{"compound": "B2 TaRu", "space_group": "Pm-3m", "method": "GGA-PBE", "near-Fermi-level density of states (DOS, window half-width ≈ 0.2 eV) [states/eV per atom]": 1.558, "⟨vF⟩ [10⁵ m/s]": 3.338}
{"compound": "Li2FeTe2", "space_group": "P-4m2", "system": "+0.5% biaxial strain in the (001) plane", "method": "GGA-PBEsol", "remark": "not the ground state", "near-Fermi-level density of states (DOS, window half-width ≈ 0.2 eV) [states/eV per atom]": 0.887, "spin polarization P close to the Fermi level [%]": -86.70, "max. atomic spin moment ms [μ_B]": 3.233, "strain energy [meV atom⁻¹]": 0.116, "average of the two in-plane principal stresses (tension taken as positive) [GPa]": 0.206}